| Compound | Space group | System | Theory | Remark | Result |
|---|---|---|---|---|---|
| RbNaCdTe2 | Cccm, no. 66 | - | DFT-HSE06 | - | calculated energy gap 2.26 eV |
| K2PdF3Br | Amm2, no. 38 | (010) surface plane, d_slab = 14.8 Å | HISS+SOC | - | calculated minimum direct band gap 3.201 eV |
| AsNbO4 | P-1, no. 2 | Sn_{As}, 1/6 substitution | MS-PBEl | doubtful: it includes the strain energy of another functional's geometry | substitution energy E_sub 1.05 eV |
| TaV2 Laves phase | Fd-3m, no. 227 | - | N12 | - | average DOS within approximately ±0.4 eV of the Fermi level 1.350 states/eV per atom |
| Mg2Sc3Pd4 | P-3m1, no. 164 | (10-10) surface plane, d_slab = 7.9 Å | DFT-HSE06 | - | vacuum work function 3.52 eV |
| SrRu2O6 | P-31m, no. 162 | Cs_{Sr}, x_Cs = 25% | DFT-r2SCAN | - | length of lattice vector a 5.273 angstrom; c 5.289 angstrom; average distance from the dopant site to its 6 nearest neighbors 2.736 angstrom; ΔV_atom/V_atom 4.037 % |
| Ti4SiC2Sb | P-6m2, no. 187 | (11-20) surface plane, d_slab = 7.8 Å | DFT-PBEsol | - | average DOS within approximately ±0.2 eV of the Fermi level 0.518 states/eV per atom |
| W3MoS6Te2 | P3m1 | neutral S vacancy (site 4 of 6), 36-atom cell, from the pure elements | r2SCAN+rVV10 | - | formation enthalpy 3.84 eV |
| Zr2PbC | P6_3/mmc, no. 194 | Zr_{Pb}[0], 32-atom cell, chemical potentials of the pure elements | DFT-r2SCAN | doubtful | formation enthalpy 1.43 eV |
| Cu2HgSnTe4 | I-42m, no. 121 | Mo_{Cu}, 1/8 substitution | r2SCAN+rVV10+SOC | doubtful: it includes the strain energy of another functional's geometry | substitution energy E_sub 2.50 eV |
| PuRh3 | Pm-3m, no. 221 | (111) surface plane, d_slab = 4.5 Å | DFT (LDA) | - | vacuum work function 4.27 eV |
| Hf2Ni3 | Cmce, no. 64 | - | PET-OMat-S (machine-learned potential) | - | ΘD (elastic) 266.9 K |
| LaYRu4 | F-43m, no. 216 | V_{Y}[0], 24-atom host supercell | DFT-PBEsol | - | average DOS within approximately ±0.4 eV of the Fermi level 1.299 states/eV per atom |
| BeCd3Te4 | P-43m | - | DFT-HSE06 | - | cell volume per atom 31.6 Å³ per atom |
| Mg3Nb6O11 | P-3m1 | Zn substituting for Mg (4-fold site), 1 in 6 | PBE0 | - | calculated max. energy gap near EF 1.959 eV; calculated E_LUMO − E_HOMO 1.959 eV |
| CrCoP | Pnma, no. 62 | (001) surface plane, d_slab = 6.6 Å | PBEsol+DMFT | - | largest long-lived d-shell local moment in the paramagnetic state 3.447 μB; instantaneous d-shell moment (maximum over sites) 3.701 μB |
| W2Mo2GeSi7 | P4mm, no. 99 | V_{Ge}[0], 48-atom cell, chemical potentials of the pure elements | PET-OMat-S (machine-learned potential) | - | formation enthalpy 1.45 eV |
| yttrium tantalate | I4_1md, no. 109 | (110) surface plane, d_slab = 4.9 Å | DFT-HSE06 | - | E_vac − E_VBM 8.71 eV |
| BeAg2SiS4 | I-4 | Ge substituting for Si, 1 in 5 | mBEEF | doubtful: it includes the strain energy of another functional's geometry | substitution energy E_sub 1.04 eV |
| Ag4BiSb3O4S4 | I4mm | - | vdW-DF2 | doubtful: it includes the strain energy of another functional's geometry | mixing energy relative to AgBiOS and AgSbOS in the P4/nmm structure -5.851 meV/atom |
| Ti3Ta3Si4 | C2, no. 5 | - | DFT-r2SCAN | - | length of lattice vector a 9.414 angstrom; cell parameter along the b axis 9.458 angstrom; c 3.439 angstrom |
| VNb2TaO8 | Imm2, no. 44 | - | DFT-r2SCAN | not the ground state | formation energy per atom -2.84 eV/atom |
| Ta4AuSiC2 | P-6m2, no. 187 | Cu_{Au}, 1/4 substitution | MACE-MPA-0 (machine-learned potential) | - | substitution energy E_sub 0.75 eV |
| HfZrCu3 | Cmcm, no. 63 | (001) surface plane, d_slab = 8.4 Å | DFT-PBEsol | - | average DOS within approximately ±0.2 eV of the Fermi level 0.899 states/eV per atom |